Calculated properties

With r2SCAN meta-GGA, we obtain for tetragonal AuGa₂PdSr in P4/nmm a reflectance at 450 nm of 57 %, a reflectance at 550 nm of 70 %, a reflectance at 633 nm of 71 % and a reflectance at 650 nm of 71 %. Calculations on orthorhombic MgScZn₃ in Cmcm with r2SCAN meta-GGA yield an E_form of -0.28 eV atom⁻¹. Calculations on orthorhombic AuMgScSn in Pmmm with r2SCAN meta-GGA yield a number of 5p electrons per tin atom in filled states of 3.5 and a mean energy of the filled tin 5p states measured from the Fermi level of -2.95 eV. With r2SCAN meta-GGA, we obtain for cubic Ga₃Zr in Pm3̄m a bare Drude plasma energy of 7.67 eV, an energy of the lowest plasmon mode of 15.15 eV, a LSPR quality factor −ε′/ε″ (λ = 633 nm) of 0.42, an α_s (opaque sample) of 30 %, a luminous transmittance of a 10 nm thick film of 24 % and a mean imaginary part of the interband dielectric function from 800 to 2500 nm of 34. With r2SCAN meta-GGA, we obtain for tetragonal F₈K₂NaPu in I4/mmm a cell volume per atom of 15.5 Å3/atom. With r2SCAN meta-GGA, we obtain for tetragonal PdTa₈ in I4/mmm (remark: metallic, and in good metals electrons carry most of the heat) a K/μ of 2.71, a longitudinal sound velocity v_L of 4.37 km s⁻¹, a v_t of 2.17 km s⁻¹, an average acoustic velocity of 2.44 km s⁻¹, a Debye temperature T_D of 279 K and a κ_L,min of 0.72 W m⁻¹ K⁻¹. With HSE06 hybrid DFT, we obtain for monoclinic MgSe₃Zn₂ in Cc a calculated minimum direct band gap of 2.79 eV, a calculated band gap with SOC of 2.65 eV and a calculated minimum direct band gap with spin-orbit coupling of 2.65 eV. With r2SCAN+rVV10, we obtain for monoclinic CaSb₄Sr in Pm a shear modulus of 19.2 GPa, a modulus of elasticity in tension of 48.8 GPa, a lateral contraction ratio ν of 0.27, a mass density of 5.61 g/cc, a modulus of hydrostatic compression of 33.1 GPa and a universal elastic anisotropy index of 1.9. Calculations on triclinic Ba₂Cu₂F₇ in P1̄ with r2SCAN meta-GGA yield a cell volume per atom of 17.0 Å3/atom. With r2SCAN meta-GGA, we obtain for tetragonal Ga₂Pd₂Y in I4/mmm a shear modulus of 21.3 GPa, a modulus of elasticity in tension of 60.0 GPa, a lateral contraction ratio ν of 0.41, a mass density of 8.05 g/cc, a modulus of hydrostatic compression of 106 GPa and a universal elastic anisotropy index of 3.9. With r2SCAN meta-GGA, we obtain for tetragonal Mo₄V₃W in P4/mmm a C_abs/V of a small sphere in water (400–700 nm) of 10 μm²/μm³ and a C_abs/V of a small sphere in water (700–1350 nm) of 3.9 μm²/μm³. Calculations on orthorhombic Co₃La₃Zn in Cmcm with r2SCAN meta-GGA yield a largest on-site spin moment (sphere-integrated) of 1.56 μB and an energy change from the most favourable altermagnetic order to the most favourable competing order of -132 meV per magnetic atom. Calculations on monoclinic CH₇CuN₉ in C2/c with r2SCAN+rVV10 shifted to the HSE06 gap yield a long-wavelength refractive index of 1.76, an optical dielectric constant of 3.11, a n(589 nm) of 1.80, a static electronic birefringence of 0.434, a refractive-index anisotropy at 589 nm of 0.464 and a V_d of 29. With r2SCAN meta-GGA, we obtain for hexagonal Ge₂In₆Pt in P6̄2m a calculated band gap with SOC of 0.00 eV. Calculations on orthorhombic In₅Mg₂Pd in Cmcm with r2SCAN meta-GGA yield a mean Bader charge on magnesium atoms of 1.51 e, a mean Bader charge on palladium atoms of -1.70 e and a mean Bader charge on indium atoms of -0.26 e. Calculations on the 237Np Mössbauer resonance in monoclinic Cl₆LiNp in C2/m with r2SCAN+rVV10 yield a Np isomer shift δ (vs. NpAl₂) of -26 mm/s. With r2SCAN + SOC, we obtain for Nb2Pd3S8 in Pbam a SOC-corrected r2SCAN band gap of 0.81 eV. With r2SCAN meta-GGA, we obtain for Y2Cu2Zn15 in R-3m a ρλ figure of merit along the worst transport axis of 17.9 ×10⁻¹⁶ Ω m². Calculations on hexagonal AgYZn₄ in P6/mmm with r2SCAN meta-GGA yield an elastic constant C11 of 159 GPa, an elastic constant C12 of 57.8 GPa, an elastic constant C13 of 62.3 GPa, an elastic constant C33 of 97.7 GPa and an elastic constant C44 of 33.3 GPa. Calculations on SrScAl4 in F-43m with r2SCAN meta-GGA yield a Re ε_r at 633 nm wavelength of 4.9 and an imaginary relative permittivity (2nk) at 633 nm of 30. With r2SCAN meta-GGA, we obtain for Ti2MnIr2CuGa2 in P-4m2 a density of states at the Fermi energy of 0.29 per eV per atom. Calculations on RbCaTmBr6 in P-31c with HSE06 hybrid DFT (remark: 4f levels left out) yield a calculated VBM–CBM gap of 6.05 eV. With r2SCAN meta-GGA, we obtain for tetragonal GaNb₄Sb₂ in I4/mcm a reflectance at 450 nm of 50 %, a reflectance at 550 nm of 51 %, a reflectance at 633 nm of 53 % and a reflectance at 650 nm of 53 %. Calculations on FeSn2(BO3)2 in C2/m with r2SCAN+U+rVV10 yield a number of 3d electrons per iron atom in filled states of 6.2, a DOS-weighted average of E − E_VBM over occupied Fe 3d states of -3.17 eV, a number of 5s electrons per tin atom in filled states of 1.6, a DOS-weighted average of E − E_VBM over occupied Sn 5s states of -4.94 eV, a number of 5p electrons per tin atom in filled states of 1.2 and a DOS-weighted average of E − E_VBM over occupied Sn 5p states of -3.95 eV. Calculations on orthorhombic Al₂BaMgSi in Imm2 with r2SCAN meta-GGA yield a ρλ figure of merit along the worst transport axis of 62.1 ×10⁻¹⁶ Ω m². Calculations on rhombohedral Ba₂Ni₂Si in R3̄m with r2SCAN+rVV10 yield a plasma frequency of 3.48 eV, a root-mean-square Fermi velocity of 4.66 ×10⁵ m/s, a resistivity–mean free path product (ρλ) of 21.1 ×10⁻¹⁶ Ω m², a plasma frequency along the direction where it is lowest of 1.55 eV, a plasma frequency along the direction where it is highest of 4.12 eV and a ρλ product along the best axis of 15.7 ×10⁻¹⁶ Ω m². Calculations on LaMgAuZn in F-43m with r2SCAN meta-GGA yield an E_form of -0.55 eV atom⁻¹. With r2SCAN meta-GGA, we obtain for tetragonal AuCaSnZn₂ in I4mm a bulk modulus K of 68 GPa. With r2SCAN meta-GGA, we obtain for orthorhombic B₅Ir₂Mo₂Pt in Imm2 a plasma frequency of 3.57 eV, a root-mean-square Fermi velocity of 3.57 ×10⁵ m/s, a resistivity–mean free path product (ρλ) of 15.3 ×10⁻¹⁶ Ω m², a plasma frequency along the direction where it is lowest of 2.66 eV, a plasma frequency along the direction where it is highest of 4.27 eV and a ρλ product along the best axis of 11.7 ×10⁻¹⁶ Ω m². Calculations on C13H12Cl2N2OZn in P-1 with r2SCAN+rVV10 yield an energy offset between the first and second valence bands of 0.20 eV. Calculations on monoclinic C₃Ge₃Nb₂Ta₄ in C2/c with r2SCAN meta-GGA yield an average volume of tantalum atoms by Bader partitioning of 13.0 Å³, an average volume of niobium atoms by Bader partitioning of 12.9 Å³, an average volume of germanium atoms by Bader partitioning of 19.5 Å³ and an average volume of carbon atoms by Bader partitioning of 11.5 Å³. Calculations on orthorhombic Ba₂ScSe₅Sn in Cmc2₁ with HSE06 hybrid DFT yield a calculated band gap with SOC of 0.00 eV.